DFT results

DFT (PBEsol) gives RuNi<sub>3</sub>GeSi (space group Pmn2<sub>1</sub>) an energy of mixing ΔE<sub>mix</sub> (reference states: Ni<sub>4</sub>GeSi and Ru<sub>4</sub>GeSi, both in space group Pmn21) of -19.68 meV/atom.